First-principles data

* 4H-SiC [P63mc], Fe on Si's site, on the hexagonal site of Si, net spin 5 μB at charge -1 and 4 μB at charge -2: r²SCAN (remark: one charge would lose its carrier to a band) total mass-weighted distortion ΔQ (-1/-2) 0.43 amu^½ Å, largest atomic displacement between the -1 and -2 charge states 0.04 Å
* monoclinic gallium sesquioxide, S–H complex (S(O)–Hᵢ), on O bonded to 3 Ga at 1.91 Å on average, magnetization 0 μB per cell at charge +3 and 1 μB per cell at charge +2: HISS (remark: one charge is never the lowest (negative U); the pair isn't bound at some charges) total mass-weighted distortion ΔQ (+3/+2) 6.13 amu^½ Å, largest atomic displacement between the +3 and +2 charge states 0.87 Å
* m-zirconium(IV) oxide, Sc replacing Zr (ScZr), N↑ − N↓ equivalent to 2 μB at q = +1 and 1 μB at q = 0, higher-lying local minimum at q = 0: DD-r²SCAN (remark: the same atoms are lower as another defect) total mass-weighted distortion ΔQ (+1/0) 2.75 amu^½ Å, largest atomic displacement between the +1 and 0 charge states 0.22 Å